Computed values

orthorhombic MgSiN2 [Pna21] by AMSET without the carriers' screening of phonons (r2SCAN's bands fitted to HSE06's, with spin-orbit coupling) -> share of polar phonons in the pure crystal's scattering of holes at 600 K 78 %, ratio of the best axis's peak power factor with holes at 600 K by AMSET to the worst axis's at that doping 3.8, peak power factor with holes at 600 K by AMSET along the best axis 11.5 μW/(cm K²), conductivity with 10¹⁹ holes per cm³ at 600 K by AMSET 6 S/cm, mobility with 10¹⁹ holes per cm³ at 600 K by AMSET 4 cm²/(V s)
In2Cu2SiS6 [Cc] by AMSET without the carriers' screening of phonons (r2SCAN's bands fitted to HSE06's, with spin-orbit coupling) -> share of polar phonons in the pure crystal's scattering of holes at 600 K 97 %, ratio of the best axis's peak power factor with holes at 600 K by AMSET to the worst axis's at that doping 2.8, peak power factor with holes at 600 K by AMSET along the best axis 8.4 μW/(cm K²), conductivity with 10¹⁹ holes per cm³ at 600 K by AMSET 3 S/cm, mobility with 10¹⁹ holes per cm³ at 600 K by AMSET 2 cm²/(V s)
chalcopyrite CuAlS2 [I-42d] by AMSET without the carriers' screening of phonons (r2SCAN's bands fitted to HSE06's, with spin-orbit coupling) -> share of polar phonons in the pure crystal's scattering of holes at 600 K 98 %, ratio of the best axis's peak power factor with holes at 600 K by AMSET to the worst axis's at that doping 1.1, peak power factor with holes at 600 K by AMSET along the best axis 17.3 μW/(cm K²), conductivity with 10¹⁹ holes per cm³ at 600 K by AMSET 10 S/cm, mobility with 10¹⁹ holes per cm³ at 600 K by AMSET 6 cm²/(V s)
NbMg2N3 [C2/c] by AMSET without the carriers' screening of phonons (r2SCAN's bands fitted to HSE06's, with spin-orbit coupling) -> share of polar phonons in the pure crystal's scattering of holes at 600 K 99 %, ratio of the best axis's peak power factor with holes at 600 K by AMSET to the worst axis's at that doping 3.8, peak power factor with holes at 600 K by AMSET along the best axis 4.7 μW/(cm K²), conductivity with 10¹⁹ holes per cm³ at 600 K by AMSET 18 S/cm, mobility with 10¹⁹ holes per cm³ at 600 K by AMSET 11 cm²/(V s)
InCd2LiTe4 [I-42m] by AMSET without the carriers' screening of phonons (r2SCAN's bands fitted to HSE06's, with spin-orbit coupling) -> share of polar phonons in the pure crystal's scattering of holes at 600 K 93 %, ratio of the best axis's peak power factor with holes at 600 K by AMSET to the worst axis's at that doping 1.1, peak power factor with holes at 600 K by AMSET along the best axis 10.9 μW/(cm K²), conductivity with 10¹⁹ holes per cm³ at 600 K by AMSET 29 S/cm, mobility with 10¹⁹ holes per cm³ at 600 K by AMSET 18 cm²/(V s)
orthorhombic zinc tin nitride [Pna2_1] by AMSET without the carriers' screening of phonons (r2SCAN's bands fitted to HSE06's, with spin-orbit coupling) -> share of polar phonons in the pure crystal's scattering of holes at 600 K 92 %, ratio of the best axis's peak power factor with holes at 600 K by AMSET to the worst axis's at that doping 1.2, peak power factor with holes at 600 K by AMSET along the best axis 19.5 μW/(cm K²), conductivity with 10¹⁹ holes per cm³ at 600 K by AMSET 14 S/cm, mobility with 10¹⁹ holes per cm³ at 600 K by AMSET 8 cm²/(V s)
ZnBaS2 [Pnma] by AMSET without the carriers' screening of phonons (r2SCAN's bands fitted to HSE06's, with spin-orbit coupling) -> share of polar phonons in the pure crystal's scattering of holes at 600 K 97 %, ratio of the best axis's peak power factor with holes at 600 K by AMSET to the worst axis's at that doping 22.7, peak power factor with holes at 600 K by AMSET along the best axis 8.2 μW/(cm K²), conductivity with 10¹⁹ holes per cm³ at 600 K by AMSET 6 S/cm, mobility with 10¹⁹ holes per cm³ at 600 K by AMSET 4 cm²/(V s)
magnesium tetraboride [Pnma] by AMSET without the carriers' screening of phonons (r2SCAN's bands fitted to HSE06's, with spin-orbit coupling) -> share of polar phonons in the pure crystal's scattering of holes at 600 K 99 %, ratio of the best axis's peak power factor with holes at 600 K by AMSET to the worst axis's at that doping 2.9, peak power factor with holes at 600 K by AMSET along the best axis 12.1 μW/(cm K²), conductivity with 10¹⁹ holes per cm³ at 600 K by AMSET 84 S/cm, mobility with 10¹⁹ holes per cm³ at 600 K by AMSET 52 cm²/(V s)
ordered MgTe0.5Se0.5 [R3m] by AMSET without the carriers' screening of phonons (r2SCAN's bands fitted to HSE06's, with spin-orbit coupling) -> share of polar phonons in the pure crystal's scattering of holes at 600 K 86 %, ratio of the best axis's peak power factor with holes at 600 K by AMSET to the worst axis's at that doping 121.0, peak power factor with holes at 600 K by AMSET along the best axis 6.1 μW/(cm K²), conductivity with 10¹⁹ holes per cm³ at 600 K by AMSET 16 S/cm, mobility with 10¹⁹ holes per cm³ at 600 K by AMSET 10 cm²/(V s)
NiNaIO6 [P312] by AMSET without the carriers' screening of phonons (r2SCAN's bands fitted to HSE06's, with spin-orbit coupling) -> share of polar phonons in the pure crystal's scattering of holes at 600 K 98 %, ratio of the best axis's peak power factor with holes at 600 K by AMSET to the worst axis's at that doping 1.2, peak power factor with holes at 600 K by AMSET along the best axis 3.0 μW/(cm K²), conductivity with 10¹⁹ holes per cm³ at 600 K by AMSET 0.00 S/cm, mobility with 10¹⁹ holes per cm³ at 600 K by AMSET 0.0 cm²/(V s)
ordered MgSe0.5S0.5 [P-4m2] by AMSET without the carriers' screening of phonons (r2SCAN's bands fitted to HSE06's, with spin-orbit coupling) -> share of polar phonons in the pure crystal's scattering of holes at 600 K 83 %, ratio of the best axis's peak power factor with holes at 600 K by AMSET to the worst axis's at that doping 4.7, peak power factor with holes at 600 K by AMSET along the best axis 12.3 μW/(cm K²), conductivity with 10¹⁹ holes per cm³ at 600 K by AMSET 4 S/cm, mobility with 10¹⁹ holes per cm³ at 600 K by AMSET 2 cm²/(V s)
TlSe-type thallium indium selenide by AMSET without the carriers' screening of phonons (r2SCAN's bands fitted to HSE06's, with spin-orbit coupling) -> share of polar phonons in the pure crystal's scattering of holes at 600 K 96 %, ratio of the best axis's peak power factor with holes at 600 K by AMSET to the worst axis's at that doping 2.7, peak power factor with holes at 600 K by AMSET along the best axis 3.7 μW/(cm K²), conductivity with 10¹⁹ holes per cm³ at 600 K by AMSET 17 S/cm, mobility with 10¹⁹ holes per cm³ at 600 K by AMSET 10 cm²/(V s)
InLiTeS [I2_12_12_1] by AMSET without the carriers' screening of phonons (r2SCAN's bands fitted to HSE06's, with spin-orbit coupling) -> share of polar phonons in the pure crystal's scattering of holes at 600 K 94 %, ratio of the best axis's peak power factor with holes at 600 K by AMSET to the worst axis's at that doping 9.3, peak power factor with holes at 600 K by AMSET along the best axis 15.6 μW/(cm K²), conductivity with 10¹⁹ holes per cm³ at 600 K by AMSET 13 S/cm, mobility with 10¹⁹ holes per cm³ at 600 K by AMSET 8 cm²/(V s)
Ca2SiSe4 [Pnma] by AMSET without the carriers' screening of phonons (r2SCAN's bands fitted to HSE06's, with spin-orbit coupling) -> share of polar phonons in the pure crystal's scattering of holes at 600 K 96 %, ratio of the best axis's peak power factor with holes at 600 K by AMSET to the worst axis's at that doping 4.2, peak power factor with holes at 600 K by AMSET along the best axis 4.7 μW/(cm K²), conductivity with 10¹⁹ holes per cm³ at 600 K by AMSET 3 S/cm, mobility with 10¹⁹ holes per cm³ at 600 K by AMSET 2 cm²/(V s)
Si3As4 [P-43m] by AMSET without the carriers' screening of phonons (r2SCAN's bands fitted to HSE06's, with spin-orbit coupling) -> share of polar phonons in the pure crystal's scattering of holes at 600 K 45 %, ratio of the best axis's peak power factor with holes at 600 K by AMSET to the worst axis's at that doping 1.0, peak power factor with holes at 600 K by AMSET along the best axis 135.7 μW/(cm K²), conductivity with 10¹⁹ holes per cm³ at 600 K by AMSET 119 S/cm, mobility with 10¹⁹ holes per cm³ at 600 K by AMSET 74 cm²/(V s)
SnZrTe4 [Cmc2_1] by AMSET without the carriers' screening of phonons (r2SCAN's bands fitted to HSE06's, with spin-orbit coupling) -> share of polar phonons in the pure crystal's scattering of holes at 600 K 94 %, ratio of the best axis's peak power factor with holes at 600 K by AMSET to the worst axis's at that doping 2.2, peak power factor with holes at 600 K by AMSET along the best axis 13.8 μW/(cm K²), conductivity with 10¹⁹ holes per cm³ at 600 K by AMSET 91 S/cm, mobility with 10¹⁹ holes per cm³ at 600 K by AMSET 55 cm²/(V s)
lithium gallium diselenide [I-42d] by AMSET without the carriers' screening of phonons (r2SCAN's bands fitted to HSE06's, with spin-orbit coupling) -> share of polar phonons in the pure crystal's scattering of holes at 600 K 96 %, ratio of the best axis's peak power factor with holes at 600 K by AMSET to the worst axis's at that doping 1.1, peak power factor with holes at 600 K by AMSET along the best axis 8.4 μW/(cm K²), conductivity with 10¹⁹ holes per cm³ at 600 K by AMSET 14 S/cm, mobility with 10¹⁹ holes per cm³ at 600 K by AMSET 9 cm²/(V s)
AgSrTeF [P4/nmm] by AMSET without the carriers' screening of phonons (r2SCAN's bands fitted to HSE06's, with spin-orbit coupling) -> share of polar phonons in the pure crystal's scattering of holes at 600 K 98 %, ratio of the best axis's peak power factor with holes at 600 K by AMSET to the worst axis's at that doping 76.1, peak power factor with holes at 600 K by AMSET along the best axis 5.2 μW/(cm K²), conductivity with 10¹⁹ holes per cm³ at 600 K by AMSET 10 S/cm, mobility with 10¹⁹ holes per cm³ at 600 K by AMSET 6 cm²/(V s)
ordered Cd0.8Zn0.2Te [R3m] by AMSET without the carriers' screening of phonons (r2SCAN's bands fitted to HSE06's, with spin-orbit coupling) -> share of polar phonons in the pure crystal's scattering of holes at 600 K 94 %, ratio of the best axis's peak power factor with holes at 600 K by AMSET to the worst axis's at that doping 1.5, peak power factor with holes at 600 K by AMSET along the best axis 10.4 μW/(cm K²), conductivity with 10¹⁹ holes per cm³ at 600 K by AMSET 33 S/cm, mobility with 10¹⁹ holes per cm³ at 600 K by AMSET 20 cm²/(V s)
GaZnPS [R3m] by AMSET without the carriers' screening of phonons (r2SCAN's bands fitted to HSE06's, with spin-orbit coupling) -> share of polar phonons in the pure crystal's scattering of holes at 600 K 94 %, ratio of the best axis's peak power factor with holes at 600 K by AMSET to the worst axis's at that doping 4.3, peak power factor with holes at 600 K by AMSET along the best axis 22.4 μW/(cm K²), conductivity with 10¹⁹ holes per cm³ at 600 K by AMSET 39 S/cm, mobility with 10¹⁹ holes per cm³ at 600 K by AMSET 24 cm²/(V s)
Bi2S3 [Pnma] by AMSET without the carriers' screening of phonons (r2SCAN's bands fitted to HSE06's, with spin-orbit coupling) -> share of polar phonons in the pure crystal's scattering of holes at 600 K 95 %, ratio of the best axis's peak power factor with holes at 600 K by AMSET to the worst axis's at that doping 2.6, peak power factor with holes at 600 K by AMSET along the best axis 9.4 μW/(cm K²), conductivity with 10¹⁹ holes per cm³ at 600 K by AMSET 4 S/cm, mobility with 10¹⁹ holes per cm³ at 600 K by AMSET 2 cm²/(V s)
Bi2Mg2Ca [P-3m1] by AMSET without the carriers' screening of phonons (r2SCAN's bands fitted to HSE06's, with spin-orbit coupling) -> share of polar phonons in the pure crystal's scattering of holes at 600 K 97 %, ratio of the best axis's peak power factor with holes at 600 K by AMSET to the worst axis's at that doping 1.2, peak power factor with holes at 600 K by AMSET along the best axis 14.3 μW/(cm K²), conductivity with 10¹⁹ holes per cm³ at 600 K by AMSET 90 S/cm, mobility with 10¹⁹ holes per cm³ at 600 K by AMSET 56 cm²/(V s)
rock-salt ScN [Fm-3m] by AMSET without the carriers' screening of phonons (r2SCAN's bands fitted to HSE06's, with spin-orbit coupling) -> share of polar phonons in the pure crystal's scattering of holes at 600 K 98 %, ratio of the best axis's peak power factor with holes at 600 K by AMSET to the worst axis's at that doping 1.0, peak power factor with holes at 600 K by AMSET along the best axis 15.6 μW/(cm K²), conductivity with 10¹⁹ holes per cm³ at 600 K by AMSET 68 S/cm, mobility with 10¹⁹ holes per cm³ at 600 K by AMSET 43 cm²/(V s)
Sr5Bi2O2 [P4/mmm] by AMSET without the carriers' screening of phonons (r2SCAN's bands fitted to HSE06's, with spin-orbit coupling) -> share of polar phonons in the pure crystal's scattering of holes at 600 K 98 %, ratio of the best axis's peak power factor with holes at 600 K by AMSET to the worst axis's at that doping 1.0, peak power factor with holes at 600 K by AMSET along the best axis 4.8 μW/(cm K²), conductivity with 10¹⁹ holes per cm³ at 600 K by AMSET 57 S/cm, mobility with 10¹⁹ holes per cm³ at 600 K by AMSET 36 cm²/(V s)